Calculated properties

[RPBE//rev-vdW-DF2] Mo₃Si(110) surface reaction Si₂H₆* → SiH₃SiH₂* + H* (Si-terminated slab, 8.9 at./nm² of preadsorbed Si), slab area 1.35 × 10⁻¹⁴ cm² per cell (remark: not checked against measurements): ΔE of reaction with adsorbates at infinite separation = -0.96 eV
[r2SCAN meta-GGA] Zn at the coincidence interface of Rh(111) with TiN(001), one solute atom per 1.00 nm², matched at 16:11 surface cells, rotated by 4.3°, TiN strained by 2.4% and -0.8% (remark: not checked against measurements; an idealized interface, with no sites tried inside the TiN; the host has moments that may be an artifact): ΔE_seg^s, bulk Rh substitutional site → TiN fracture surface (negative if segregation is favored) = 1.83 eV
[r2SCAN+rVV10] SiH₂Cl₂ on graphite(0001), 0.77 intact molecules per nm²: shortest nonbonded Cl···C distance between adsorbate Cl and surface C = 3.54 angstrom, largest Si-Cl bond length change upon adsorption = 0.002 angstrom, largest Si-H bond length change upon adsorption = 0.001 angstrom
[LAK on r2SCAN geometries] amorphous In-Zn oxide (In:Zn = 1:2), Zn atom (bonded to 4 O; to 5 O without the defect; 3.97 Å from the defect) at interstitial H (charge -1; as H on metal; nearest metals In at 1.8 Å, Zn at 1.9 Å, Zn at 2.1 Å, In at 2.9 Å and In at 2.9 Å) (remark: such values missed their lab check; a learned potential made the glass; usually not the lowest form at this charge): electric quadrupole interaction constant C_Q(⁶⁷Zn) = -22.1 MHz
[rev-vdW-DF2] In substitutional at the S site of freestanding single-layer 1T-HfS₂ (remark: a shallow level, mostly set by the cell's size; depends on the cell's size; such values missed their lab check): (0/+) charge transition level above the VBM = 1.02 eV, (0/+) charge transition level below the CBM = 0.20 eV, ε(+1/0) vs. vacuum = -5.50 eV
[rev-vdW-DF2] CoSi₂(111) surface reaction CoCl₂* → CoCl* + Cl* (Si-terminated slab, 16.1 at./nm² of preadsorbed Si), slab area 1.12 × 10⁻¹⁴ cm² per cell (remark: this method missed its lab check on clean surfaces' barriers; it may split as it lands): forward activation barrier from the adsorbed reactant = 0.78 eV
[r2SCAN-D4//ωB97X-D3(BJ)] the gas-phase protolysis InH2F + H2 → InH3 + HF: ΔHr(T = 298 K) = 76.6 kJ mol⁻¹
[rev-vdW-DF2] CH2CNH adsorbed on Al/Ru-terminated RuAl(110): length of the N–H bond in the adsorbed state = 1.03 angstrom
[r2SCAN+rVV10] silicon-rich hydrogenated amorphous silicon nitride (SiN:H) with 13% H (modelled as Si52N56H16), reaction Si-N + HBr → Si-Br + H-N of one molecule with one Si-N bond, at one 1.74 Å bond picked for a low transition state and for a low product, with the attacked Si bonded to 2 N and 2 Si, and the leaving N to 1 H and 2 Si at angles of 113° and 138° to the bond, before the molecule comes (remark: the glass is a bond-switching model): q_Bader(attacked Si) = 1.58 e, Bader charge of the leaving nitrogen = -1.96 e
[PBEsol on HSE06 geometries] monoclinic ZrO₂ in P2₁/c, monoclinic, Mn replacing Zr, charge 0, spin 3/2, about C1 symmetry, nucleus: O with 1 Mn at 2.03 Å and 3 Zr at 2.18 to 2.29 Å, 2.03 Å from the atom with the most spin: a_iso(¹⁷O) = 0.69 MHz, uniaxial hyperfine constant b of the oxygen-17 nucleus (A∥ = a + 2b) = 1.58 MHz, CQ(¹⁷O) = -3.32 MHz, net unpaired spin inside the atomic Voronoi polyhedron = -0.003 electrons
[ωB97M-V//ωB97X-D3(BJ)] gaseous Cu(acac)(C2Me2), name: (acetylacetonato)(2-butyne)copper: ΔE for cation relaxation from the neutral equilibrium structure = -0.66 eV
[LAK on r2SCAN geometries] amorphous 2:1:3 indium-gallium-zinc oxide, O atom (bonded to 2 In and 1 Ga; 2.83 Å from the defect) at an O vacancy with two H 3.6 and 3.9 Å away (charge +2; as one H on metal and a hydroxyl; the missing O was bonded to 1 In and 3 Zn; the metals nearest to the vacant site are Zn at 1.7 Å, Zn at 2.2 Å, Zn at 2.2 Å, In at 2.5 Å and Zn at 3.0 Å) (remark: such values missed their lab check; a learned potential made the glass): C_Q(¹⁷O) = 2.66 MHz
[DD-PBE0 on HSE06 geometries] HfZrO4 in Pc, Al on Hf's site next to Ti on Hf's site, polar orthorhombic phase, Hf and Zr in alternate (001) planes, charge 0, spin 1/2, about C1 symmetry, nucleus: O with 1 Al at 2.02 Å, 1 Hf at 2.05 Å, 1 Zr at 2.19 Å and 1 O at 2.26 Å, 2.26 Å from the atom with the most spin (remark: a lower, rearranged state exists): a_iso(¹⁷O) = -56.6 MHz, uniaxial hyperfine constant b of the oxygen-17 nucleus (A∥ = a + 2b) = -39.5 MHz, CQ(¹⁷O) = -2.80 MHz, net unpaired spin inside the atomic Voronoi polyhedron = 0.238 electrons
[PBE0-D3(BJ)//ωB97X-D3(BJ)] reactant complex of the gas-phase ligand exchange Sc(Me-amd)Cp2 + AlCl3 → Sc(Me-amd)CpCl + AlCpCl2, singlet; Me-amd: N,N'-dimethylacetamidinate (remark: not checked against measurements): relative enthalpy at 298 K (vs. separated reactants) = -179.1 kJ mol⁻¹
[r2SCAN+rVV10] a 3-atom Co cluster on bare Ge(100), with buckled dimers (p(2×2)), lowest form found, including any reaction with the surface (remark: this method missed its lab check; may include a change of the surface itself; an atom lies within the surface; includes the cost of raising sunken adatoms to the surface; it reacts with the surface, and a lower structure may well be missing): energy released per atom when isolated adatoms aggregate into the cluster (positive if exothermic) = -0.20 eV
[r2SCAN meta-GGA] amorphous Ga-Zn oxide (Ga:Zn = 1:5), O atom (bonded to 1 Ga and 3 Zn; to 1 Ga and 2 Zn without the defect; 2.70 Å from the defect) at interstitial H (charge -1; as H on metal; nearest metals Zn at 1.7 Å, Zn at 2.0 Å, Zn at 2.4 Å, Zn at 2.5 Å and Zn at 2.9 Å) (remark: such values missed their lab check; a learned potential made the glass; usually not the lowest form at this charge): C_Q(¹⁷O) = 3.26 MHz, asymmetry parameter of the nuclear quadrupole interaction = 0.88
[HSE06 on r2SCAN geometries] amorphous 5:1:6 indium-gallium-zinc oxide, O atom (bonded to 3 In and 1 Zn; 3.53 Å from the defect) at an O vacancy with one H 2.7 Å away (charge -1; as H on metal; the missing O was bonded to 1 In, 1 Ga and 1 Zn; the metals nearest to the vacant site are Ga at 1.6 Å, Zn at 1.7 Å, In at 2.3 Å, Zn at 3.2 Å and Zn at 3.7 Å) (remark: such values missed their lab check; a learned potential made the glass; it may ionize in a larger cell; metals trap two of the electrons, and in HSE06 such forms are almost never as stable as charge +1): C_Q(¹⁷O) = 3.23 MHz
[r2SCAN+rVV10] Ti(OiPr)4 adsorbed on Si0.5Ge0.5(100)-(2×1), with one Cl on each dimer atom, 0.41 intact molecules per nm² (remark: one random arrangement of the alloy; at best metastable, as a reacted form is lower in r2SCAN+rVV10): shortest nonbonded Ti···Cl distance between adsorbate Ti and surface Cl = 3.84 angstrom, largest Ti-O bond length change upon adsorption = -0.013 angstrom
[PBEsol ΔSCF on r2SCAN+rVV10 geometries] (101)-oriented α-cristobalite SiO₂ with a single-silanol surface concentration of 4.9 × 10¹⁴ cm⁻², C atom (in a molecule with no bond to the surface; bonded to O and 2 C; one of 2 alike) of intact adsorbed acetylacetone (enol), coverage = 0.61/nm2 (remark: not checked against measurements): C 1s binding energy shift referenced to the C bonded to O and 2 C in gas-phase Hacac, C-O bond length 1.25 Å, C-C bond lengths 1.43 to 1.50 Å = 0.26 eV
[r2SCAN with semicore states] amorphous In-Ga oxide (In:Ga = 1:2), O atom (bonded to 2 In and 2 Ga at 1.93 to 2.32 Å) (the higher in coupling of 2 such), defect-free, quenched sample 4 (remark: such values missed their lab check; a learned potential made the glass): C_Q(¹⁷O) = 2.45 MHz
[harmonic transition-state theory on rev-vdW-DF2] reaction Rh(EtCp)(chd)* + H* → Rh(chd)* + EtCpH* on Rh(111) precovered with 10.2 H per nm², 1.57 nm² cell, EtCpH: 1-ethylcyclopentadiene, chd: 1,3-cyclohexadiene (remark: this method missed its lab check on clean surfaces' barriers; the path may rise further; only an estimate, as no saddle converged; may be too fast, as any rise to the separated fragments isn't counted): log10 of the forward rate coefficient in s⁻¹ per surface site at 200 °C, for unit coverages of the reactants = 2.4, log10 of the forward rate coefficient in s⁻¹ per surface site at 300 °C, for unit coverages of the reactants = 4.2, log10 of the forward rate coefficient in s⁻¹ per surface site at 400 °C, for unit coverages of the reactants = 5.5
[GGA-PBEsol] Si(110) with adsorbed H covering the rest of the surface, band of the bend of SiH bonded to Ge and two Si (mixed with the bend of SiH bonded to three Si; 3 modes per cell) beside the reacting site before the step SiH2Cl2(g) → SiHCl2* + H* (at two bonded surface atoms (bare Ge and bare Ge)), computational cell 1.3 nm² in area (remark: not checked against measurements): IIR per cell (E ⊥ surface) = 1.8 km/mol
[GGA-PBEsol] lone Ag atom adsorbed on Ir(111) with both in-plane lattice constants expanded by 3% (remark: not checked against measurements): Ed (hopping, easiest direction) = 0.130 eV
[r2SCAN ΔSCF on r2SCAN+rVV10 geometries] clean Mo(110) surface, C atom (bonded to 3 H and C; one of 3 alike) of intact adsorbed (2,4-dimethylpentadienyl)(ethylcyclopentadienyl)ruthenium, coverage = 0.89/nm2 (remark: not checked against measurements; partly dissociated, with a bond stretched by over 18%; the hole is probably overscreened in this small cell; a charge-transfer final state, so the main line may lie higher): core-level C 1s binding-energy shift (relative to C bonded to 3 H and C in gaseous Ru(EtCp)(dmpd), C-C 1.50 Å, after adding the adsorbate-free surface's work function) = 0.03 eV, final-state (screening) part of the C 1s shift (relative to C bonded to 3 H and C in gaseous Ru(EtCp)(dmpd), C-C 1.50 Å, after adding the adsorbate-free surface's work function) = -1.36 eV
[B2GP-PLYP-D3(BJ)//ωB97X-D3(BJ)] gas-phase ion-pair formation e⁻ + Ti(OMe)4(SMe2) → Ti(OMe)3(SMe2)⁺ + OCH3⁻ + e⁻ (remark: not checked against measurements): thermochemical reaction threshold ΔE(0 K) = 7.28 eV
[r2SCAN meta-GGA] a-In-Zn-O (cation ratio In:Zn = 2:1), O atom (bonded to 3 In and 1 Zn; 2.84 Å from the defect) at an O vacancy (charge 0; the missing O was bonded to 2 In and 1 Zn; nearest metals In at 1.5 Å, In at 1.9 Å, Zn at 2.1 Å, Zn at 3.6 Å and In at 3.6 Å) (remark: not checked against measurements; a learned potential made the glass; includes a lasting rearrangement of the glass; with the core hole its sign may differ): O 1s binding energy shift without final-state effects, relative to the O average in the defect-free film = -0.16 eV, initial-state O 1s core-level binding energy shift relative to the same atom in the defect-free structure = -0.02 eV
[r2SCAN with half a core hole] amorphous 2:3:1 indium-gallium-zinc oxide, O atom (neighbours Ga at 1.90 Å (which has 4 O), Zn at 2.03 Å (4 O), In at 2.08 Å (4 O), In at 2.41 Å (5 O); 2.58 Å from the defect) at an O vacancy (charge +2; the missing O was bonded to 4 In; nearest metals In at 2.0 Å, In at 2.3 Å, In at 2.3 Å, In at 2.4 Å and Ga at 3.8 Å) (remark: such values missed their lab check; a learned potential made the glass; includes a lasting rearrangement of the glass): O K-edge onset energy relative to that of the same atom in the defect-free cell = -0.22 eV, O K-edge absorption centroid shift relative to the same atom without the defect = -0.35 eV
[TASK on r2SCAN geometries] heavily doped AlSb (F-43m) with 3.12% substitution of Al by Sn ([Sn] = 5.4×10²⁰ cm⁻³), ordered doping with neutral centers, lattice parameters constrained to undoped r2SCAN+rVV10 values, excluding spin-orbit coupling (remark: not checked against measurements): L-valley energy relative to the conduction band minimum in the undoped host = 0.373 eV, conduction valley offset ΔEΓ from the band edge (undoped host) = 0.956 eV, doping-induced shift of the Γ valley relative to the conduction band edge = -0.095 eV
[r2SCAN on PBEsol geometries] Au in Fm3̄m, cubic, fluorine interstitial at the 60-degree dislocation with a 1/2⟨110⟩ Burgers vector, b = 1/2⟨110⟩, line direction ⟨110⟩, slip plane (111), defect spacing of 8.7 Å along the line (remark: this method missed its lab check in other metals): defect–dislocation binding energy, positive for attraction = 0.88 eV
[harmonic transition-state theory on rev-vdW-DF2] the reaction Pt(CH3)3(Cp)* + O* → Pt(cyclo[CCHCHCHCH])(CH3)3* + OH* on Pt(111) (remark: this method missed its lab check on barriers): log10 of the forward rate coefficient in s⁻¹ per surface site at 200 °C, for unit coverages of the reactants = 4.6, log10 of the forward rate coefficient in s⁻¹ per surface site at 300 °C, for unit coverages of the reactants = 6.1, log10 of the forward rate coefficient in s⁻¹ per surface site at 400 °C, for unit coverages of the reactants = 7.2
[transition-state theory on rev-vdW-DF2//r2SCAN+rVV10] Re(0001) with a terrace Cl density of 5.7 per nm², etch step *ReO3 + *Cl → ReO3Cl(g) (the Re is an adatom, and takes Cl from the terrace), periodic surface cell, 1.05 nm² in area (remark: not checked against measurements; a higher saddle may lie on the way; the products lie above the transition state): lg(k/s⁻¹) for passage over the barrier at 25 °C = -11.6, lg(k/s⁻¹) for passage over the barrier at 250 °C = -1.4, lg(k/s⁻¹) for passage over the barrier at 600 °C = 4.0
[r2SCAN+rVV10] clean Si(001)-2x1 with its in-plane lattice constant changed by +1.5%, neutral S atom on Si's site, slab model with a 2.44 nm² lateral cell (remark: includes a rearrangement of the surface; its electronic state is in doubt; the reference's carrier lies at the surface, so it depends on that one's depth): average S–host bond length, third atomic layer, between dimer rows = 2.37 angstrom